We ran r2SCAN on the Σ3(112) GB in W with a vacancy at its large-volume site and found that its segregation energy per defect is -3.47 eV and its GB excess volume is 0.0881 angstrom.